Crystal  Space group  Method  Spin polarisation of the current, negative for the minority spin [%]  Lowest plasma frequency of any direction [eV]  Highest plasma frequency of any direction [eV]  Resistivity times mean free path [10⁻¹⁶ Ω m²]  Resistivity times mean free path, along the best axis [10⁻¹⁶ Ω m²]  Resistivity times mean free path, along the worst axis [10⁻¹⁶ Ω m²]
tin tantalum selenide SnTa₂Se₄  R3̄m  DFT (r2SCAN)  0.00  2.42  3.99  19.7  15.2  48.3
LaCu2Ga8  I4/mmm  DFT (r2SCAN)  0.00  4.05  5.48  17.3  15.4  23.4
platinum silicide Pt₅Si₃  C2/m  DFT (r2SCAN)  0.00  3.02  4.36  25.0  19.9  36.6
intermetallic Y₂Co₃Al₉  C2/c  DFT (r2SCAN)  0.00  2.00  3.31  21.8  17.1  37.9
cesium nickel phosphide CsNi₂P₂  C2/m  DFT (r2SCAN)  0.00  0.96  4.34  26.8  15.1  266.4
intermetallic DyNiSn₄  Cmmm  DFT (r2SCAN)  0.00  3.00  4.84  21.9  16.3  34.2
bismuth indium telluride Bi₂In₂Te₅  P3̄m1  DFT (r2SCAN)  0.00  3.10  3.38  27.5  26.2  30.4
fluorite-type CoSi2  Fm-3m  DFT (r2SCAN)  0.00  6.54  6.54  9.3  9.3  9.3